Computed values

* cubic CaIrP (P213), (001) surface plane, slab thickness = 9.2 Å: r²SCAN density of states within about 0.2 eV of the Fermi level 0.543 states/eV per atom
* orthorhombic ordered Hf0.5Ti0.5Si2 (Pmma), (100) surface plane, slab thickness = 9.0 Å: N12 density of states within about 0.2 eV of the Fermi level 0.379 states/eV per atom
* monoclinic Y2PdGa2 (C2/m), (010) surface plane, slab thickness = 6.4 Å: HSE06 density of states within about 0.2 eV of the Fermi level 0.672 states/eV per atom
* ZrCuAl (P-62m), (10-10) surface, 5.7 Å film: HSE06 density of states within about 0.2 eV of the Fermi level 0.866 states/eV per atom
* orthorhombic PuPt (Cmcm), (001) surface plane, slab thickness = 17.0 Å: GGA-PBEsol density of states within about 0.2 eV of the Fermi level 3.993 states/eV per atom, spin polarisation near the Fermi level 88.32 %, largest spin moment on one atom 5.025 μB
* Pd3CuIn2 (P4/mmm), (110) surface, 4.6 Å film: r²SCAN+SOC density of states within about 0.2 eV of the Fermi level 0.438 states/eV per atom
* tetragonal FeZn (P4/mmm), (110) surface plane, slab thickness = 10.7 Å: HSE06 density of states within about 0.2 eV of the Fermi level 0.317 states/eV per atom, largest spin moment on one atom 3.135 μB
* trigonal Fe2Rh3Cu (P-3m1), (10-10) surface plane, slab thickness = 7.2 Å: GGA-PBEsol (remark: doubtful: the cells may differ in a second way, such as a distortion that only some of them made, so their differences needn't come from the stated change) density of states within about 0.2 eV of the Fermi level 1.226 states/eV per atom, spin polarisation near the Fermi level -4.18 %, largest spin moment on one atom 2.927 μB
* rhombohedral BaIr (R-3m), (11-20) surface plane, slab thickness = 8.7 Å: HSE06 density of states within about 0.2 eV of the Fermi level 0.314 states/eV per atom, spin polarisation near the Fermi level -29.22 %, largest spin moment on one atom 0.552 μB
* tetragonal Ru2PtCuAl2 (P4/mmm), (110) surface plane, slab thickness = 4.3 Å: GGA-PBEsol (remark: doubtful) density of states within about 0.2 eV of the Fermi level 0.788 states/eV per atom
* tetragonal TiRuAgAl (I-4m2), (100) surface plane, slab thickness = 5.6 Å: HSEsol density of states within about 0.2 eV of the Fermi level 0.424 states/eV per atom
* hexagonal AuBi (P63/mmc): r²SCAN density of states within about 0.2 eV of the Fermi level 0.375 states/eV per atom, mean Fermi velocity 9.929 10⁵ m/s
* HfAu5 (Cmmm), (100) surface, 13.0 Å film: r²SCAN+D3(BJ) (remark: doubtful) density of states within about 0.2 eV of the Fermi level 0.434 states/eV per atom
* Rh2InSn (I4/mmm), (100) surface, 4.4 Å film: WC density of states within about 0.2 eV of the Fermi level 0.939 states/eV per atom
* cubic MgIrAgIn (F-43m), (110) surface plane, slab thickness = 4.6 Å: LDA density of states within about 0.2 eV of the Fermi level 0.545 states/eV per atom
* tetragonal YNi4Sb2 (P42/mnm), (100) surface plane, slab thickness = 11.1 Å: r²SCAN+rVV10 (remark: doubtful: the cells may differ in a second way, such as a distortion that only some of them made, so their differences needn't come from the stated change) density of states within about 0.2 eV of the Fermi level 0.852 states/eV per atom